formula & functional & shortest C–Rh bond length between adsorbate and surface [Å] & shortest O–Rh bond length between adsorbate and surface [Å] & largest C-C bond length inside the adsorbate [Å] & C–O bond length in the adsorbate [Å] \\
\hline
CHCHCHCHCO adsorbed on Rh(111) & rev-vdW-DF2 & 2.03 & 2.11 & 1.46 & 1.28 \\